DFT results

[r2SCAN+rVV10] lone Sb ad-atom on Al(111): distance to the closest Al atom at the energetically most favorable site = 2.69 Å, height above the topmost atom of the clean surface at the most stable adsorption site = 2.13 Å, absolute value of the Hirshfeld-projected spin moment on the adatom, most stable site = 0.00 μB, energy cost of moving from the fcc to the hcp hollow = 0.134 eV